Simulation summary

compound  symmetry  functional  remark  log-log slope of magnetic moment versus volume  hydrostatic bulk modulus [GPa]
erbium cobalt boride (ErCo4B)  P6/mmm, no. 191  r2SCAN  4f moments left out  1.27  171
barium cobalt germanide (BaCoGe)  P4/nmm, no. 129  r2SCAN+rVV10  -  0.49  23.4
ScTiFe4 intermetallic  F-43m, no. 216  r2SCAN  -  0.98  133
tetragonal MnCuAs  -  r2SCAN  -  0.56  83.0
FePd4CuGa2  P4/mmm  r2SCAN  -  0.39  172
barium gold nitride (Ba2AuN2)  C2/c, no. 15  r2SCAN  -  2.29  36.2
Fe4Pt  I4/m  r2SCAN  -  0.40  198
V2Pt9Al intermetallic  P4/mmm, no. 123  r2SCAN  -  1.48  252
NiRhIr6 intermetallic  P4/mmm, no. 123  r2SCAN  -  2.98  337
Mn4Co3Rh intermetallic  I4/mmm, no. 139  r2SCAN  -  0.33  194
Ti4CrAu3 intermetallic  P4/mmm, no. 123  r2SCAN  -  4.44  133
Sc2MnNiGa4 intermetallic  Amm2, no. 38  r2SCAN  -  0.76  103